First-principles data

1. a free-standing (011) film of 8 cation layers cut from polar orthorhombic (Pca21) Hf0.5Zr0.5O2, polar axis c, Hf and Zr in alternate planes, in-plane lattice relaxed, with areas as cut, with 1 × (OH⁻ added on the positive face and H⁺ added on the negative face) per 37 Å² cell: HSE06 on r2SCAN+rVV10 geometries (remark: not checked against measurements) specific surface energy (mean of both faces, relative to the crystal and free H2O at 0 K) 1.05 J m⁻², relative energy ΔE taking the bulk m-phase (P21/c) and isolated H2O at 0 K as zero 373.0 meV per cation, energy of the parent bulk crystal relative to the bulk monoclinic (P21/c) phase 66.5 meV per cation
2. free-standing (101) slab of polar orthorhombic (Pca21) ZrO2 with 6 cation layers, P along c, adsorption of 1 OH⁻ on the P+ surface and 1 H⁺ on the P− surface per 37 Å²: LDA on r2SCAN+rVV10 geometries (remark: not checked against measurements) specific surface energy (mean of both faces, relative to the crystal and free H2O at 0 K) 1.31 J m⁻², relative energy ΔE taking the bulk m-phase (P21/c) and isolated H2O at 0 K as zero 544.7 meV per cation, energy of the parent bulk crystal relative to the bulk monoclinic (P21/c) phase 40.1 meV per cation, total-energy change per pair of compensating surface charges, relative to the bare film, with H2O consumed (negative if favored) -2.836 eV
3. a free-standing (100) film of 6 cation layers cut from antipolar orthorhombic (Pbca) HfO2, indexed on a 10.0 × 5.2 × 5.0 Å cell, bare: one-shot HSE06 on r2SCAN+rVV10 orbitals and geometries (remark: not checked against measurements) specific surface energy (mean of both faces) 1.96 J m⁻², E_rel (reference: bulk monoclinic P21/c) 592.4 meV per cation, energy of the parent bulk crystal relative to the bulk monoclinic (P21/c) phase 56.9 meV per cation